| Formula | Functional | Remark | Result |
|---|---|---|---|
| amorphous Al$_{2}$O$_{3}$–crystalline Cu interface, with 2 O/nm² at the interface | r2SCAN with HSE06 band edges | a learned potential made the glass; doubtful | p-SBH 3.353 eV |
| amorphous HfO$_{2}$–largely disordered Sc interface, with 7 O/nm² at the interface | r2SCAN with HSE06 band edges | a learned potential made the glass; doubtful | p-SBH 4.659 eV |
| amorphous HfSiO$_{4}$–crystalline Hf$_{3}$W interface, with 7 O/nm² at the interface | r2SCAN with HSE06 band edges | a learned potential made the glass; doubtful | p-SBH 4.913 eV |
| amorphous HfO$_{2}$–crystalline Ir interface, with 4.5 O/nm² at the interface | r2SCAN with HSE06 band edges | a learned potential made the glass; doubtful | p-SBH 2.113 eV |
| crystalline ReTa on amorphous HfO2 | r2SCAN with HSE06 band edges | a learned potential made the glass; doubtful | p-SBH 3.915 eV |
| amorphous Mg0.6B0.4O1.2 on GaN | r2SCAN with hybrid band edges | a learned potential made the glass | VBO (barrier for holes from GaN into Mg$_{0.6}$B$_{0.4}$O$_{1.2}$) 1.809 eV |
| crystalline WZrN2 on amorphous HfSiO4 | r2SCAN with HSE06 band edges | a learned potential made the glass; doubtful | p-SBH 4.021 eV |
| amorphous HfSiO$_{4}$–crystalline MoW interface, with 7 O/nm² at the interface | r2SCAN with HSE06 band edges | a learned potential made the glass; doubtful | p-SBH 3.635 eV |
| amorphous Al$_{2}$O$_{3}$–Fe$_{3}$Ni interface | r2SCAN with HSE06 band edges | a learned potential made the glass; doubtful | p-SBH 3.969 eV |
| crystalline TiC on amorphous HfSiO4 with 4.5 O/nm² between them | r2SCAN with HSE06 band edges | a learned potential made the glass; doubtful | p-SBH 4.654 eV |
| Pm-3m HoTl(100) on I4mm Pb2ZrTiO6(110) [perovskite (100)] | r2SCAN+rVV10 with HSE06 band edges | this method failed a lab check: a barrier's change between two metals on one substrate; 4f levels left out | p-SBH 3.06 eV |
| amorphous HfSiO$_{4}$–Al$_{3}$W interface | r2SCAN with HSE06 band edges | a learned potential made the glass; doubtful | p-SBH 4.905 eV |
| CoB(210) deposited on Pb$_{2}$ZrTiO$_{6}$(110) [perovskite (100)] | r2SCAN+rVV10 with HSE06 band edges | this method failed a lab check: a barrier's change between two metals on one substrate | p-SBH 2.20 eV |
| amorphous GeO2 on 4H-SiC | r2SCAN with hybrid band edges | a learned potential made the glass | VBO (barrier for holes from 4H-SiC into GeO$_{2}$) 3.454 eV |
| amorphous Si$_{2}$Sm$_{2}$O$_{7}$ on top of GaN | r2SCAN with hybrid band edges | a learned potential made the glass; 4f levels left out | VBO (barrier for holes from GaN into Si$_{2}$Sm$_{2}$O$_{7}$) 1.217 eV |
| amorphous SiO$_{2}$–Ir$_{3}$W interface | r2SCAN with HSE06 band edges | a learned potential made the glass; doubtful | p-SBH 4.513 eV |
| amorphous HfSiO$_{4}$–largely disordered NiZr interface, with 2 O/nm² at the interface | r2SCAN with HSE06 band edges | a learned potential made the glass; doubtful | p-SBH 4.758 eV |
| 1L-BiOI/TaN(110) | r2SCAN+rVV10 with HSE06 band edges | the sheet didn't stay whole; this method failed a lab check: a barrier's change between two contacts, against spectra | p-SBH 2.703 eV |
| amorphous Ga0.7Al0.3O1.5 on 4H-SiC | r2SCAN with hybrid band edges | a learned potential made the glass | VBO (barrier for holes from 4H-SiC into Ga$_{0.7}$Al$_{0.3}$O$_{1.5}$) 2.746 eV |
| amorphous SiO$_{2}$–IrRu interface | r2SCAN with HSE06 band edges | a learned potential made the glass; doubtful | p-SBH 4.675 eV |
| amorphous Al$_{2}$O$_{3}$–crystalline Mo$_{3}$NbN$_{4}$ interface, with 7 O/nm² at the interface | r2SCAN with HSE06 band edges | a learned potential made the glass; doubtful | p-SBH 3.863 eV |
| amorphous HfO$_{2}$–Mo$_{3}$Sr interface | r2SCAN with HSE06 band edges | a learned potential made the glass; doubtful | p-SBH 4.628 eV |
| CaMo on amorphous ZrO2 | r2SCAN with HSE06 band edges | a learned potential made the glass; doubtful | p-SBH 4.367 eV |
| amorphous HfO$_{2}$–crystalline Ir$_{3}$Hf interface, with 7 O/nm² at the interface | r2SCAN with HSE06 band edges | a learned potential made the glass; doubtful | p-SBH 2.732 eV |
| amorphous BYO$_{3}$ on top of GaN | r2SCAN with hybrid band edges | a learned potential made the glass | VBO (barrier for holes from GaN into BYO$_{3}$) 1.342 eV |
| amorphous HfO$_{2}$–crystalline W$_{3}$ZrN$_{4}$ interface, with 7 O/nm² at the interface | r2SCAN with HSE06 band edges | a learned potential made the glass; doubtful | p-SBH 2.928 eV |
| amorphous Er2Si2O7 on 4H-SiC | r2SCAN with hybrid band edges | a learned potential made the glass; 4f levels left out | VBO (barrier for holes from 4H-SiC into Er$_{2}$Si$_{2}$O$_{7}$) 2.404 eV |
| amorphous Al$_{2}$O$_{3}$–Re$_{3}$Si interface | r2SCAN with HSE06 band edges | a learned potential made the glass; doubtful | p-SBH 4.138 eV |
| crystalline Hf3Al on amorphous ZrO2 with 2 O/nm² between them | r2SCAN with HSE06 band edges | a learned potential made the glass; doubtful | p-SBH 4.295 eV |
| amorphous HfO$_{2}$–Ca$_{3}$Ru interface | r2SCAN with HSE06 band edges | a learned potential made the glass; doubtful | p-SBH 4.581 eV |
| amorphous Al$_{2}$O$_{3}$–largely disordered La$_{3}$Ni interface, with 4.5 O/nm² at the interface | r2SCAN with HSE06 band edges | a learned potential made the glass; doubtful | p-SBH 5.338 eV |
| amorphous ZrO$_{2}$–crystalline NbTaN$_{2}$ interface, with 7 O/nm² at the interface | r2SCAN with HSE06 band edges | a learned potential made the glass; doubtful | p-SBH 2.752 eV |